r²SCAN run on Zr2Cu2In (P4/mbm) finished: cell volume per atom = 18.0 Å³/atom
r²SCAN+rVV10 run on rhombohedral PtY2Te2 (R-3m) finished: magnetization M = 0.00 μB/atom
r²SCAN run on hexagonal GaNb2TaC2 (P6_3/mmc) finished: enthalpy of formation = -0.67 eV per atom
HSE06 run on rhombohedral SnCaF6 (R-3) finished: calculated smallest direct gap = 8.15 eV
PBEsol, Reuss's bound at 300 K run on YSc (Fd-3m) finished: PBEsol Reuss bulk modulus KR at 300 K = 44 GPa
r²SCAN run on orthorhombic SnLi2TeO6 (Pnn2) finished: ion-clamped dielectric constant (r²SCAN) = 3.52
r²SCAN, from the optical spectrum run on tetragonal Cd8Ag5Pd3 (P4/mmm) finished: conduction-electron plasma energy = 7.76 eV
r²SCAN, of the electrons alone, at long wavelengths run on Ba3Ga2Ge4O14 (P321) finished: refractive index (RI) = 1.847, optical anisotropy Δn = 0.004
r²SCAN, of the electrons alone, at long wavelengths run on tetragonal TiPd2Te2 (I-42d) finished: optical anisotropy Δn = 0.100, refractive index (RI) = 4.325
r²SCAN run on rhombohedral Ca4PH3I2 (R-3m) finished: enthalpy of formation = -1.21 eV per atom
r²SCAN+D4 run on monoclinic HgSe2C2N2 (P2_1/c) finished: calculated band gap = 2.44 eV
r²SCAN run on CsLuS2 (P63/mmc) finished: electronic contribution to the dielectric constant = 4.71, frequency of the lowest-lying optical mode = 35 cm⁻¹, phonon ω_max = 291 cm⁻¹
r²SCAN run on hexagonal Nb2BAs (P-6m2) finished: calculated density = 7.21 g/cm³, E_coh = 5.84 eV per atom, DOS(EF) = 0.552 per eV per atom
r²SCAN+rVV10 run on monoclinic PbCs4O3 (P2_1) finished: enthalpy of formation = -1.36 eV per atom
HSE06+D3 run on CuSi2P3 (Cc) finished: calculated smallest direct gap = 0.92 eV, calculated density = 3.40 g/cm³, energy relative to the most stable decomposition products = -37 meV per atom
an optimally tuned hybrid with spin-orbit coupling run on elpasolite CLLC finished: calculated band gap = 8.29 eV
PBEsol run on tetragonal InCuPd4Si (P4/mmm) finished: minimum eigenvalue of the electron-phonon resistivity tensor ρe-ph at 300 K = 5.89 μΩ-cm, ratio of the largest to the smallest principal resistivity = 1.68, Ziman resistivity ρe-ph at T = 77 K = 1.35 μΩ-cm, relative temperature coefficient of the electron-phonon resistivity, d(ln ρ)/dT, at 300 K = 0.36 % per K, Drude transport lifetime τtr at T = 300 K = 27.2 fs, DFT-PBEsol intraband plasma frequency = 4.72 eV
r²SCAN run on tetragonal Ag2YbSi2 (I4/mmm) finished: resistivity ρ at 300 K = 11.7 μΩ-cm
at 0 K, LDA run on VO2F (Cc) finished: maximum rij^S = 151.05 pm/V, highest clamped EO figure of merit n³r = 3331.7 pm/V, maximum clamped n³r/ε (ε along the applied field) = 52.85 pm/V
r²SCAN+rVV10 run on tetragonal Ag2WS4 (silver tungsten sulfide) (I-42m) finished: maximum eigenvalue of the hole effective-mass tensor = 39.09 m_e, splitting between the top two valence bands at the VBM = 0.30 eV, smallest vertical gap to the next band up among states near the conduction band edge = 0.00 eV, smallest direct gap between the top two valence bands near the band edge = 0.22 eV
r²SCAN+rVV10 run on Sr2Ca4In3N3 (Cmcm) finished: fraction of incident solar radiation absorbed by a flat surface = 55 %, plasmonic quality factor −ε1/ε2 at 1064 nm = 0.18, reflectivity at 1064 nm = 49 %, light transmittance τv of a layer of thickness 10 nm under daylight illumination = 38 %, 1064 nm reflectivity contrast between light polarizations = 64 points, ratio of the second-largest to the largest principal plasma energy = 0.78
r²SCAN+rVV10 run on tetragonal ZnCs3H5 (I4/mcm) finished: cell volume per atom = 22.1 Å³/atom
r²SCAN run on tetragonal PdYSi3 (I4mm) finished: calculated band gap = 0.00 eV
Boltzmann equation in PET-MAD, on a structure that the potential relaxed and DFT didn't run on monoclinic MgCaLi2Cl6 (C2/c), temperature: 300 finished: MLIP-BTE ⟨κ_lat⟩ at 300 K = 0.92 W/(m K), lattice thermal conductivity along the most conductive direction at 300 K from the Boltzmann transport equation with a machine-learned potential = 1.28 W/(m K), lattice contribution to the thermal conductivity at 300 K, minimized over direction (Boltzmann equation, ML interatomic potential) = 0.63 W/(m K), κph anisotropy ratio (max/min, 300 K, MLFF + BTE) = 2.05, isotropic average of κl at 300 K in the absence of isotopic disorder (MLFF-based Boltzmann transport calculation) = 0.93 W/(m K), MLIP-predicted mean relative line width of the phonon modes at 300 K from the Peierls-Boltzmann equation = 5.6 %